First-principles data

S1 Sb2 Te2 in C2/m, monoclinic, +2.25% [010]/[100] shear strain by PBE+D3(BJ) -> average nearest-neighbour interatomic distance 2.816 Å, d_min(Sb–first shell) 2.641 Å, longest center-to-vertex distance in the Sb coordination polyhedron 3.162 Å
YSn2 in Cmce by PBEsol -> N(E) within ~0.4 eV of E_F 0.625 states/eV per atom
Ge1 S2 Sc2 Te2 in I-4m2, tetragonal by PBE -> density ρ 4.606 g/cm^3, average nearest-neighbour interatomic distance 2.701 Å, a 5.749 Å, unit-cell edge length c 10.51 Å, mean distance between the scandium site and the 6 closest atoms 2.819 Å
inverse spinel CdIn2O4 in Imma, orthorhombic, biaxially strained by +0.75% in the (001) plane by MACE-MPA-0 (machine-learned potential) -> total energy per atom referenced to zero strain 0.669 meV per atom, avg. in-plane stress (+ = tension) 0.985 GPa
Cr1 Cu1 Fe1 Ni1 in P4mm, tetragonal by PW91 -> cell volume per atom 11 A^3/atom
Ba1 F4 Pd1 in I4/mcm, tetragonal, -2.25% (110) biaxial strain, out-of-plane dimension fixed by PBE -> average nearest-neighbour interatomic distance 2.099 Å, d_min(Pd–first shell) 1.987 Å, longest center-to-vertex distance in the Pd coordination polyhedron 1.989 Å
Ba2TiPbO6 in P4/mmm by MACE-MPA-0 (machine-learned potential) -> K_0 132 GPa
Cl2 Pb1 in Fm-3m, cubic by HSE06 -> calculated minimum direct energy gap 5.220 eV [experiment: Cl2 Pb1 (orthorhombic, Pnma): band gap = 4.88 eV (298 K)]
MgCd2Te3 in Cmc21 by r2SCAN -> density ρ 5.029 g/cm^3, average nearest-neighbour interatomic distance 2.812 Å, a 4.618 Å, lattice parameter b 23.94 Å, unit-cell edge length c 7.552 Å, mean distance between the tellurium site and the 4 closest atoms 2.827 Å
ordered NiGe0.25Si0.75 in Pm, monoclinic by PBE -> a 5.257 Å, lattice parameter b 3.364 Å, unit-cell edge length c 5.702 Å, density ρ 6.450 g/cm^3, average nearest-neighbour interatomic distance 2.304 Å, conventional-cell β 90.06 deg
In3Cu5O4 in Cm by PBEsol (remark: doubtful: the average over energy may be far from the value at the Fermi level itself, and can even change the other way) -> N(E) within ~0.4 eV of E_F 0.203 states/eV per atom
GaAlAsSb in P3m1, +0.5% uniaxial strain along [1-100] by r2SCAN (remark: doubtful: so small a gap may close between the k-points) -> calculated bandgap 0.0 eV
PbSrHfTiO6 in Pmm2 by PBEsol -> lowest optical-branch frequency at the BZ center (negative for an imaginary mode) 21.44 cm^-1
Li2 Mn1 O8 V3 in R3m, rhombohedral, at 4 GPa by mBJ (remark: doubtful) -> CBM effective mass 1.42 m₀
Pb1 Sn1 in R-3m, rhombohedral, biaxially strained by +1.5% in the (10-10) plane by PBEsol -> cell volume per atom 28 A^3/atom
Sc2GeSiO7 in C2/m, C2/m order with 100% unlike pairs by PBEsol -> enthalpy of formation -3.0 eV/atom